DFT results

Task: estimate the r2SCAN+rVV10 result for Ba2CeThP4 [P2/m].
Answer: electrons per atom (filled shells, Th 5f) 0.5, band centre from the valence band top (filled shells, Th 5f) -0.72 eV, electrons per atom (filled shells, P 3p) 4.1 and band centre from the valence band top (filled shells, P 3p) -1.14 eV

Q: What does r2SCAN+rVV10 give for CClFY2 [P3m1]?
A: The electrons per atom (filled shells, Y 4d) is 1.6, the band centre from the valence band top (filled shells, Y 4d) is -2.54 eV, the electrons per atom (filled shells, C 2p) is 3.5, the band centre from the valence band top (filled shells, C 2p) is -0.61 eV, the electrons per atom (filled shells, Cl 3p) is 5.4 and the band centre from the valence band top (filled shells, Cl 3p) is -4.30 eV.

Task: estimate the r2SCAN+rVV10 result for La4N2PTe2 [C2/m].
Answer: electrons per atom (filled shells, N 2p) 3.8, band centre from the valence band top (filled shells, N 2p) -1.35 eV, electrons per atom (filled shells, Te 5s) 1.7, band centre from the valence band top (filled shells, Te 5s) -10.04 eV, electrons per atom (filled shells, Te 5p) 4.6 and band centre from the valence band top (filled shells, Te 5p) -1.64 eV

Q: What does r2SCAN give for Hf7ScZr2 [Cmmm]?
A: The electrons per atom (filled shells, Sc 3d) is 1.8, the band centre from the Fermi level (filled shells, Sc 3d) is -1.23 eV, the electrons per atom (filled shells, Hf 5d) is 3.0, the band centre from the Fermi level (filled shells, Hf 5d) is -1.48 eV, the electrons per atom (filled shells, Zr 4d) is 3.3 and the band centre from the Fermi level (filled shells, Zr 4d) is -1.55 eV.

Task: estimate the r2SCAN+rVV10 result for I6K2Zr [R-3].
Answer: electrons per atom (filled shells, K 3p) 6.0, band centre from the valence band top (filled shells, K 3p) -13.09 eV, electrons per atom (filled shells, Zr 4d) 2.6, electrons per atom (filled shells, I 5p) 5.4 and band centre from the valence band top (filled shells, I 5p) -1.44 eV

Q: What does r2SCAN+U+rVV10 give for KLiMnBr4 [P21/m]?
A: The electrons per atom (filled shells, K 3p) is 6.0, the band centre from the valence band top (filled shells, K 3p) is -12.48 eV, the electrons per atom (filled shells, Mn 3d) is 5.2, the band centre from the valence band top (filled shells, Mn 3d) is -3.07 eV, the electrons per atom (filled shells, Br 4p) is 5.7 and the band centre from the valence band top (filled shells, Br 4p) is -1.67 eV.

Task: estimate the r2SCAN result for Li4TiSnO6 [C2].
Answer: electrons per atom (filled shells, O 2p) 5.1 and band centre from the valence band top (filled shells, O 2p) -1.73 eV

Q: What does r2SCAN give for La4Si2O7Se3 [I41/amd]?
A: The electrons per atom (filled shells, La 5d) is 1.4, the band centre from the valence band top (filled shells, La 5d) is -3.43 eV, the electrons per atom (filled shells, La 4f) is 0.2, the band centre from the valence band top (filled shells, La 4f) is -2.35 eV, the electrons per atom (filled shells, Si 3p) is 0.9 and the band centre from the valence band top (filled shells, Si 3p) is -5.97 eV.